DFT results

| crystal | space group | case | method | remark | result |
|---|---|---|---|---|---|
| K2NaCuF6 | Fm-3m | - | r2SCAN+SOC | not the ground state | magnetic moment per atom 0.20 μB per atom |
| BaPd4Bi2 | P42/mnm | Pb substituting for Bi, 1 in 8 | HSE | - | energy of substitution 0.27 eV |
| 3R-NbSe2 | - | Bi_Se defect (site 1 of 2), 1 of 32 replaced | rVV10 | doubtful: the cells may differ in a second way, such as a distortion that only some of them made, so their differences needn't come from the stated change | average DOS within approximately ±0.4 eV of the Fermi level 0.699 states/eV per atom |
| NiAgCu2Al6 | P3m1 | - | PET-OMat-S (machine-learned potential) | - | E_f -0.25 eV atom⁻¹ |